Simulation summary

crystal, symmetry, system, theory, remark, result
GdMnRuGe2, "I-4m2, #119", (001) in-plane biaxial strain of +3%, mBEEF, -, net magnetic moment μ 0.9 μ_B/atom
carbon bisulfide, "P4_2/mnm, #136", -, rVV10, -, volume per atom 26 Å^3/atom
Mn4Fe4Pt, I4/mmm, -, DFT-PBEsol, -, formation enthalpy 0.1 eV per atom
WSnS4, "Pmmn, #59", -, DFT-PBEsol, doubtful: it includes the strain energy of another functional's geometry, formation enthalpy -0.4 eV per atom
Cu2MnSiS3Se, Cm, at 7.5 GPa, PBEsol+SOC, -, largest local magnetic moment (spin contribution) 4.116 μ_B; largest single-atom μ_orb (magnitude) 0.005 μ_B
Ru2RhAl4, "R-3m, #166", -, LAK, -, formation enthalpy -0.7 eV per atom
Pb3Hg3SeTe5, "Cm, #8", -, MACE-MPA-0 (machine-learned potential), -, formation enthalpy -0.2 eV per atom
TaP, I41md, -2% uniaxial strain along [001], SCAN+rVV10, -, volume per atom 15 Å^3/atom